Computed values

Formula; Space group; Case; Method; Result; lab value
TiMo2Si6; C222; (001) surface, 19.5 Å film; PET-OMat-S (machine-learned potential); surface energy γ 1.81 J m-2; -
CoNiGeSi(010) surface; Pmc2₁; thickness t = 17.5 Å; PBEsol; work function φ 4.39 eV; -
HgCd₂S₂Se(11-20) surface; P3m1; thickness t = 6.3 Å; HSE06+D3(BJ); electron affinity 3.97 eV; -
Cs₆Cl₅Br; Cmmm; -; PBEsol+D3(BJ); bulk modulus B_0 23 GPa; -
ordered Sn₀.₅Ge₀.₂₅Si₀.₂₅; P3m1; neutral lithium at an interstitial site (Liᵢ), pure-element reservoirs, 36-atom supercell; PBE; formation enthalpy -0.24 eV; -
4H-silver(0001) surface; -; thickness t = 11.7 Å; PBEsol; work function φ 4.56 eV; Ag (Fm-3m): work function = 4.7 eV (mean of literature values)
A-type lutetium oxide(10-11) surface; P-3m1; thickness t = 10.9 Å; PBE; surface energy γ 1.92 J m-2; -
zirconium silicon telluride(100) surface; P4/nmm; thickness t = 9.3 Å; PBE; work function φ 4.32 eV; -
antimony trisulfide; C2/m; 2D form, 2 layers thick; PBE+D3(BJ); "mean nearest-neighbour distance 2.508 Å; out-of-plane distance between the outermost atoms 15.62 Å; mean interlayer distance 9.004 Å"; -
gamma-TiCu(001) surface; P4/nmm; thickness t = 17.5 Å; PBEsol; average DOS within approximately ±0.2 eV of the Fermi level 0.937 states/eV per atom; -
cubic cobalt monogermanide(001) surface; -; thickness t = 9.3 Å; PBE; surface energy γ 1.29 J m-2; -
ordered Hf₀.₅Zr₀.₅Se₂(11-20) surface; R-3m; thickness t = 9.9 Å; PBEsol; "mean nearest-neighbour distance 2.615 Å; film thickness t from the outermost nuclear positions 9.129 Å; shortest interatomic distance 2.600 Å"; -